First-principles data

| Formula | Symmetry | measured | Theory | Result |
|---|---|---|---|---|
| C1 O6 Po2 | No. 36 | - | HSE06 | calculated electronic band gap 4.33 eV |
| Nb3 Pd1 V4 | No. 229 | - | r2SCAN+rVV10 | hyperbolic bandwidth 0.00 eV; chroma C* 6; CIELAB lightness 82; a* (+ red, − green) 2; color coordinate b* 5; lowest of the three principal plasma energies 4.23 eV |
| Al1 O2 Tl1 | No. 33 | - | r2SCAN | magnetic moment per atom 0.00 μ_B/atom |
| Zr3Ti2Sb3Se | P63/mcm | - | r2SCAN | E_form -0.83 eV per atom |
| HoMgIn | P-62m | - | a learned potential, quasi-harmonic to first order, on a structure that the potential relaxed and DFT didn't | thermal expansion coefficient along the c axis at 300 K from a machine-learned potential 10.9 ×10⁻⁶ K⁻¹ |
| gallium orthophosphate (GaPO4) | No. 74 | GaPO4 (alpha-quartz type, P3121): static permittivity 6.6 (single crystal, along c, 298 K, clamped) | r2SCAN | static dielectric constant ε_0 6.9 |
| Ni3 P3 Ta2 | No. 38 | - | PBEsol | majority-minus-minority spin polarisation of the current 0.0 % |
| potassium fluoborate (KBF4) | No. 216 | - | r2SCAN | magnetic moment per atom 0.00 μ_B/atom |